First-principles data

Compound	Symmetry	Case	Method	Remark	Result	measured
AgIrS2	P-3m1	-	TM	-	formation energy -0.19 eV per atom	-
Ru3CoNiAl5	P4mm	at 8 GPa	PET-OMat-S (machine-learned potential)	-	volume 12.4 Å³ per atom	-
Co5MgV4	P4/mmm	-	MACE-MPA-0 (machine-learned potential)	-	formation energy -0.08 eV per atom	-
IrSi2TiY2	P-4m2	-	hybrid DFT (HSE06)	-	calculated band gap 0.00 eV	-
RhCo4Ga5	P4/mmm	-1% uniaxial strain along [001]	SevenNet-l3i5 (machine-learned potential)	-	volume 12.4 Å³ per atom	-
ScSeCl7	P1	-	r2SCAN+D3(BJ)	-	formation energy -1.28 eV per atom	-
GaOY3	Pm-3m	-	WC	-	volume 20.0 Å³ per atom	-
CaP4TiY2	P2/m	-	hybrid DFT (HSE06)	doubtful: it includes the strain energy of another functional's geometry	formation energy -1.41 eV per atom	-
B2PbSe6Sr	R-3	-	DFT (r2SCAN)	-	volume 28.1 Å³ per atom	-
Al3In3S2Te4	Cm	-	rev-vdW-DF2	-	volume 31.0 Å³ per atom	-
Cl6RhSr	R-3m	-	SevenNet-0 (machine-learned potential)	-	volume 29.3 Å³ per atom	-
GeMoSi2Ti4	Imm2	under biaxial strain of -1.2% in the (001) plane	HISS	-	volume 14.7 Å³ per atom	-
Cu6InV	P4/mmm	in the VPd6In lattice	MACE-MPA-0 (machine-learned potential)	-	bulk modulus 45 GPa	-
SrPtPb	P213	-	SCAN+rVV10	-	calculated band gap 0.00 eV	-
As3Ge2Hg2P	C2	under biaxial strain of +1% in the (001) plane	DFT (r2SCAN)	-	energy relative to the unstrained cell 1.789 meV/atom; mean in-plane stress, positive in tension 1.227 GPa	-
Rh5PtNi4	P3m1	-3.6% uniaxial strain along [0001]	hybrid DFT (HSE06)	doubtful: the cells may be in different spin or electronic states, so their differences needn't come from the stated change	density of states within about 0.2 eV of the Fermi level 0.396 states/eV per atom; spin polarisation near the Fermi level -21.90 %; largest spin moment on one atom 1.459 μB; energy relative to the unstrained cell 5.732 meV/atom; uniaxial stress, positive in tension -9.716 GPa	-
GaInO4Sr	Imma	-	DFT (r2SCAN)	-	hole mass (harmonic mean over directions) 2.321 m_e	-
I6In2LaNa	R3	-4.5% uniaxial strain parallel to [0001]	AM05	-	calculated smallest direct gap 2.627 eV	-
SrO	Pm-3m	-	hybrid DFT (HSE06)	-	calculated smallest direct gap 4.363 eV; hole mass (harmonic mean over directions) 0.739 m_e	SrO (phase not stated): smallest direct gap = 5.79 eV (2 K, at X)
Ir2MgTa	Fm-3m	-	N12	-	reflectance at 589 nm 45.60 %; refractive index at 589 nm 3.485; extinction coefficient at 589 nm 2.347; refractive index at 193 nm 1.475; extinction coefficient at 193 nm 2.341	-
Mg2Ni3Si Laves phase	-	-1% uniaxial strain parallel to [0001]	PET-MAD-S 1.6 (machine-learned potential)	-	energy relative to the unstrained cell 1.043 meV/atom; uniaxial stress, positive in tension -2.525 GPa	-
Cu2GeS2Se	Cc	-	r2SCANh	-	volume 19.2 Å³ per atom	-
InSiTe3	-	sheet, -1.5% biaxial strain in its plane	hybrid DFT (HSE06)	-	mean distance to the nearest neighbour 2.553 Å; height between the outermost atoms 3.806 Å; shortest distance from Te to its first shell of neighbours 2.493 Å; longest distance from Te to its first shell of neighbours 2.493 Å	-
AlIn2Sb3	Imm2	-	CHGNet 0.3.0 (machine-learned potential)	doubtful: it relaxed to a cell whose proportions differ from the given one's by over 8%	volume 28.5 Å³ per atom	-